First-principles data

r2SCAN+rVV10 predicts that the band of the Ru-O stretch of OH bonded to Ru (mixed with the skeletal bend at C bonded to O and Ru; skeletal bend at Ru bonded to two C and three O; one mode per cell) at the reacting site after the step O-Ru(C5H5)(CO)2* + H2O → O-Ru(OH)(CO)2* + CpH (earlier: RuCpEt(CO)2 binds at O-H and loses Et as C2H6) on α-cristobalite SiO2(101) with 4.9 single silanols per nm² (1.6 nm² cell) (remark: the product may have lower forms; less sure, as it couples to atoms that were held) has a proportion of the band due to the named motion of 54 %.